Simulation summary

α-V2O5 (Pmmn), (010) surface, 17.3 Å film by PBE (remark: doubtful: it includes the strain energy of another functional's geometry) => γ_surf 0.4 J m-2
VAlBi(0001) (P3_112, #151), thickness t = 4.8 Å by SevenNet-0 (machine-learned potential) => γ_surf 0.3 J m-2
zinc blende AlSb(110), thickness t = 6.6 Å by r2SCAN (remark: doubtful: it includes the strain energy of another functional's geometry) => γ_surf 0.7 J m-2
W3MoSi8(010) (Cmmm, #65), thickness t = 11.7 Å by r2SCAN => γ_surf 2.6 J m-2
Pt2GeSi(100) (Pmma, #51), thickness t = 7.5 Å by PBE => γ_surf 0.6 J m-2
NaAuO2(100) (C2/m, #12), thickness t = 6.0 Å by LDA (remark: doubtful: it includes the strain energy of another functional's geometry) => γ_surf 0.3 J m-2
3C-Ag(111), thickness t = 18.7 Å by r2SCAN (remark: doubtful: it includes the strain energy of another functional's geometry) => γ_surf 0.9 J m-2 [experimental value: Ag (Fm-3m): mean surface energy = 1.14 J/m² (crystal-vapour)]
InAlP2(11-20) (R3m, #160), thickness t = 6.0 Å by r2SCAN => γ_surf 0.9 J m-2
TaNbCTe (Imm2), (100) surface, 6.4 Å film by PBE => γ_surf 0.8 J m-2
TaVN(100) (P4/nmm, #129), thickness t = 7.7 Å by PBE => γ_surf 3.0 J m-2
SrB6(110) (Pm-3m, #221), thickness t = 8.9 Å by PET-MAD-S 1.6 (machine-learned potential) => γ_surf 3.2 J m-2
Al2S3(10-11) (R-3c, #167), thickness t = 7.5 Å by PET-OMat-S (machine-learned potential) => γ_surf 0.1 J m-2
W(111) (Im-3m, #229), thickness t = 10.0 Å by r²SCAN+rVV10 (remark: doubtful: it includes the strain energy of another functional's geometry) => γ_surf 4.2 J m-2 [experimental value: W (Im-3m): mean surface energy = 2.9 J/m²]
AgRhO2(10-10) (P6_3/mmc, #194), thickness t = 7.9 Å by PW91 (remark: doubtful: it includes the strain energy of another functional's geometry) => γ_surf 1.1 J m-2
MnTiAsSb(11-20) (P3m1, #156), thickness t = 7.5 Å by PBE => γ_surf 1.0 J m-2
TiNbO4(100) (I-4m2, #119), thickness t = 3.9 Å by PBEsol => γ_surf 0.6 J m-2